Computed values

With r²SCAN+SOC, we obtain for MgLaNi2Si2 [P-3m1] an electronic density of states near the Fermi level (within about 0.4 eV) of 0.572 states/eV per atom.

With PBEsol, we obtain for SiSnBi [No. 8] (remark: doubtful) an electronic density of states near the Fermi level (within about 0.4 eV) of 0.497 states/eV per atom.

Calculations on a neutral Zr vacancy (next to 3 C and 2 O) in Zr8C4O3 [C2/m] (30-atom cell) with HSE06 yield an electronic density of states near the Fermi level (within about 0.4 eV) of 0.239 states/eV per atom.

With HISS, we obtain for a cadmium substitutional on zinc (site 3 of 3) in Zn7Al [No. 187] (substitution level 1/21) an electronic density of states near the Fermi level (within about 0.4 eV) of 0.169 states/eV per atom.

With r²SCAN+D4+SOC, we obtain for a neutral silicon vacancy (6-fold site) in Sr10Si10O [No. 12] (supercell size: 42 atoms) an electronic density of states near the Fermi level (within about 0.4 eV) of 0.279 states/eV per atom.

Calculations on a sulfur substitutional on nitrogen (site 2 of 2) in Ta2WCN2 [No. 1] (substitution level 1/12) with LDA yield an electronic density of states near the Fermi level (within about 0.4 eV) of 0.213 states/eV per atom.

Calculations on a zirconium substitutional on lanthanum in SrLaY2Co [No. 10] (substitution level 1/6) with vdW-DF2 yield an electronic density of states near the Fermi level (within about 0.4 eV) of 1.243 states/eV per atom.

Calculations on Ti5Si [R32] with HSE06 yield an electronic density of states near the Fermi level (within about 0.4 eV) of 0.535 states/eV per atom.

With OFR2, we obtain for a molybdenum substitutional on iron in TaFePt2 [No. 123] (substitution level 1/8) an electronic density of states near the Fermi level (within about 0.4 eV) of 0.505 states/eV per atom, a spin polarisation of the electronic states near the Fermi level of -34.63 %, a total magnetic moment per cell of 9.541 μB and a largest local spin magnetic moment μ_spin of 1.899 μB.

Calculations on a fluorine substitutional on oxygen (next to 1 Ir and 5 Li) in Li4IrO5 [No. 87] (6.67% F substitution) with HSE06 yield an electronic density of states near the Fermi level (within about 0.4 eV) of 0.129 states/eV per atom.

Calculations on a neutral Pt-on-Pu antisite in PuPt2 [Fd-3m] (24-atom cell) with r2SCAN yield an electronic density of states near the Fermi level (within about 0.4 eV) of 1.254 states/eV per atom, a spin polarisation of the electronic states near the Fermi level of 62.20 %, a total magnetic moment per cell of 36.51 μB and a largest local spin magnetic moment μ_spin of 5.226 μB.

Calculations on the neutral fluorine interstitial in MgNi2O4 [No. 63] (supercell size: 42 atoms) with r2SCAN yield an electronic density of states near the Fermi level (within about 0.4 eV) of 0.229 states/eV per atom, a total magnetic moment per cell of 13 μB and a largest local spin magnetic moment μ_spin of 1.185 μB.

With PBEsol, we obtain for a germanium substitutional on tin in hexagonal PtSn (25% Ge substitution) an electronic density of states near the Fermi level (within about 0.4 eV) of 0.389 states/eV per atom.

With optB88-vdW, we obtain for Mg3Ru3Ga2B [No. 157] an electronic density of states near the Fermi level (within about 0.4 eV) of 0.543 states/eV per atom.

Calculations on a neutral Si vacancy (site 3 of 3) in ZrCoSi3 [Cmmm] (50-atom cell) with PBEsol yield an electronic density of states near the Fermi level (within about 0.4 eV) of 0.388 states/eV per atom.

With r2SCAN, we obtain for a neutral hafnium-on-zirconium antisite defect (site 2 of 3) in Hf4Zr3C2N5 [No. 1] (supercell size: 42 atoms) an electronic density of states near the Fermi level (within about 0.4 eV) of 0.263 states/eV per atom.

Calculations on Ba3ScBi2O9 [No. 164] with r²SCAN+rVV10 yield an electronic density of states near the Fermi level (within about 0.4 eV) of 0.099 states/eV per atom.

Calculations on substitutional lead in bcc Cr (substitution level 1/32) with PBEsol yield an electronic density of states near the Fermi level (within about 0.4 eV) of 0.765 states/eV per atom.

Calculations on a hafnium substitutional on zirconium (8-fold site) in Zr5GaSn3 [No. 193] (substitution level 1/20) with r2SCAN yield an electronic density of states near the Fermi level (within about 0.4 eV) of 0.595 states/eV per atom.

Calculations on a neutral scandium vacancy (next to 1 Ga, 4 Ru, 6 Sc and 3 Sn) in Sc4Ru2GaSn [No. 166] (supercell size: 32 atoms) with HSEsol yield an electronic density of states near the Fermi level (within about 0.4 eV) of 0.432 states/eV per atom.

With r²SCAN+SOC, we obtain for a neutral Sc vacancy in YScCu [I4mm] (27-atom cell) an electronic density of states near the Fermi level (within about 0.4 eV) of 1.007 states/eV per atom.

Calculations on Sr2Pd4Zn5 [No. 69] with PBEsol yield an electronic density of states near the Fermi level (within about 0.4 eV) of 0.363 states/eV per atom.

Calculations on Ba7Bi3O2 [I4/mmm] with LDA yield an electronic density of states near the Fermi level (within about 0.4 eV) of 0.459 states/eV per atom.

Calculations on a neutral N vacancy (site 1 of 2) in Y4ZnN3 [P63/mmc] (48-atom cell) with PBEsol yield an electronic density of states near the Fermi level (within about 0.4 eV) of 0.498 states/eV per atom.